With PET-OMAD-S (machine-learned potential), we obtain for orthorhombic Li2SiO3 (110) (Cmc21) (9.2 Å film) an E_surf of 1.6 J m-2. With PET-MAD-S 1.6 (machine-learned potential), we obtain for trigonal ZrTi (10-10) (P-3m1) (5.3 Å film) an E_surf of 1.8 J m-2. Calculations on the (11-20) surface of CoFe (P-6m2) (3.7 Å film) with MEAM (force field) (remark: not the ground state) yield an E_surf of 2.4 J m-2. With PET-MAD-S 1.6 (machine-learned potential), we obtain for scheelite-type LuVO4 (001) (I41/a) (8.2 Å film) an E_surf of 0.8 J m-2.